MS0 gives Ca2MgIn3Zn8 (space group P-4m2) (remark: doubtful: it includes the strain energy of another functional's geometry) an E_mix (ref. CaMg2Zn4 and CaIn2Zn4, both I4/mmm) of -24.67 meV/atom.